## 3C-SiC (space group F-43m), W on Si's site, charge +2, no free-carrier scattering, 1e20 defects/cm³
PBEsol (partly with r2SCAN force constants) + T-matrix and Boltzmann transport results
remark: the same calculation in r2SCAN missed its lab check on dopants that give free carriers; the defect's scattering is probably a little low; from a small supercell, whose images affect the defect strongly
κ_lat at 300 K with the defect modeled as a pure force-constant perturbation: 312 W/m·K